Simulation summary

At the r2SCAN+rVV10+SOC level, the (11-20) surface of ordered Mg0.5Cd0.5Te [R3m] (t_film = 4.6 Å) (remark: doubtful: it includes the strain energy of another functional's geometry) shows a surface energy of 0.36 J/m2.